Computed values

Mg2ZnPAs (P3m1), neutral P vacancy, 30-atom cell / hybrid DFT (HSE06) / calculated maximum gap around the Fermi energy 1.013 eV / calculated HOMO-LUMO gap 0.000 eV / total spin magnetic moment of the cell 1 μ_B / maximum atom-resolved spin moment 0.056 μ_B